formula	space group	theory	remark	energy measured from that of the P3m1 ordering with an unlike-pair fraction of 67% [meV per atom]
PtHgIn	R3m	LAK	doubtful: it includes the strain energy of another functional's geometry	-2.429